Computed values

We ran r2SCAN+rVV10 on Ca5PbSe6 [C2/m, #12] and found that its electric field gradient Vzz at Pb is 1.03 ×10²¹ V/m² and its Pb quadrupolar asymmetry parameter ηQ is 0.08. When Mg5Zn4Al4 [I4/m, #87] is calculated with r2SCAN, the electric field gradient Vzz at Zn is 0.86 ×10²¹ V/m², the Zn quadrupolar asymmetry parameter ηQ is 0.22, the Zn NQCC (absolute value) is 2.55 MHz, the highest NQR transition frequency for Zn is 0.757 MHz, the electric field gradient Vzz at Al is 0.88 ×10²¹ V/m² and the Al quadrupolar asymmetry parameter ηQ is 0.33. When K2ZnH4 [Pnma, #62] is calculated with r2SCAN, the electric field gradient Vzz at Zn is 0.85 ×10²¹ V/m², the Zn quadrupolar asymmetry parameter ηQ is 0.52, the Zn NQCC (absolute value) is 2.52 MHz and the highest NQR transition frequency for Zn is 0.721 MHz. We ran r2SCAN on V6PtIn [Pm-3, #200] and found that its electric field gradient Vzz at V is 1.68 ×10²¹ V/m², its V quadrupolar asymmetry parameter ηQ is 0.77, its V NQCC (absolute value) is 2.11 MHz, its highest NQR transition frequency for V is 0.424 MHz, its electric field gradient Vzz at In is 0.59 ×10²¹ V/m² and its In quadrupolar asymmetry parameter ηQ is 0.00.